Simulation summary

| Formula | Method | Remark | Static relative permittivity |
|---|---|---|---|
| amorphous Si0.83Mg0.17O1.35N0.32 | DFT-r2SCAN | a learned potential made the glass | 5.69 |
| amorphous (HfO2)0.78(Ta2O5)0.22 | DFT-r2SCAN | a learned potential made the glass | 19.7 |